## BeAg2GeS4 [I-4, #82], In(Ge) defect, 1 in 4
r2SCAN meta-GGA results
ΔE_sub: 0.19 eV